DFT results

## HfSnSe$_{2}$Te$_{2}$, 2D sheet, +2% in-plane uniaxial strain perpendicular to the shortest lattice vector
DFT (PBEsol) results
remark: doubtful
vacuum work function: 5.56 eV

## orthorhombic dicadmium stannate
r2SCAN meta-GGA results
compression modulus: 158 GPa

## Ag3Cu3Sn2 (Pm)
r2SCAN meta-GGA results
density of states N(E) averaged over approximately E$_{F}$ ± 0.2 eV: 0.239 states/eV per atom

## BiPb2SbO6 (P4/mmm), at 4 GPa
optB88-vdW results
density of states N(E) averaged over approximately E$_{F}$ ± 0.2 eV: 0.108 states/eV per atom

## HfTi3Si3Ge (Pm)
PET-OMAD-S (machine-learned potential) results
shear modulus (VRH average): 86.91 GPa
E$_{Hill}$: 216.3 GPa

## In2PAs (P-4m2), -3% biaxial strain in the (001) plane
PET-OMAD-S (machine-learned potential) results
remark: without LO-TO splitting
top zone-centre optical mode: 310 cm-1

## HfSSe, 2D sheet, in-plane strain: +2.4%, biaxial
PW91 results
strain-induced change in total energy: 11.81 meV per atom
mean in-plane 2D stress (positive = tensile): 1.949 N/m

## yttrium aluminum nitride YAl$_{5}$N$_{6}$ (P$\bar{3}$m1, no. 164)
HSE06 hybrid DFT results
theoretical E$_{g}$: 1.23 eV

## lead hafnium tin oxide Pb$_{2}$HfSnO$_{6}$ (Pmm2, no. 25), (010) biaxial strain, ε = +2%
PET-OMat-S (machine-learned potential) results
V/N: 14.8 Å^3/atom

## Ga3AlAs3P (Amm2)
PET-OMAD-S+D3(BJ) (machine-learned potential) results
ΔE$_{f}$: -0.31 eV per atom

## Mn-Co-Pd-Ni compound MnCoPdNi (Pmm2, no. 25), (001) biaxial strain, ε = +4.5%
MACE-MPA-0 (machine-learned potential) results
V/N: 13.7 Å^3/atom

## Ti-Ni-Al compound TiNiAl$_{2}$ (I4/mmm, no. 139), +1.5% strain applied along the [001] axis
r2SCAN meta-GGA results
magnetization M: 0.48 μB per atom